rutile SnO2, Ar_i by r2SCAN meta-GGA => shortest Ar–Sn bond length, q = +2 2.46 angstrom, shortest Ar–O bond length, q = 0 2.37 angstrom
α-SnO [P4/nmm], interstitial Ar by HSE06 hybrid DFT => shortest Ar–Sn bond length, q = 0 2.72 angstrom